Crystal  Case  Functional  Remark  Result
an O vacancy with added N near the interface of amorphous Al2O3 on amorphous InGa3Zn2O8  0.3 Å into the amorphous InGa3Zn2O8 from interface 1  r2SCAN meta-GGA  one site in one model; one charge is only metastable; the glass itself may hold the carrier; the passivant doesn't stay bonded at the defect; a nearby site is lower; a lower state of another sort isn't counted; includes a wider rearrangement of the stack; an unsure charge correction; its depth differs with its charge; the same calculation in HSE06 missed its lab check  Et − Ev (+5/+4), a-InGa3Zn2O8 -0.17 eV
In_Hf point defect close to the interface of amorphous HfO2 on amorphous InGa3Zn2O8  z = 1.4 Å into a-HfO2 (z = 0 at interface 2), bonding neighbors: 6 O  HSE06 hybrid DFT  one site in one model; a metastable level; involves a charge at which the stack's own anions bond to each other; not converged with the cell's size; this method missed its lab check  Et − Ev (+1/0), a-InGa3Zn2O8 1.40 eV; Ec − E(+1/0), amorphous InGa3Zn2O8 1.46 eV; Et − Ev (+1/0), a-HfO2 1.33 eV; Ec − E(+1/0), amorphous HfO2 4.23 eV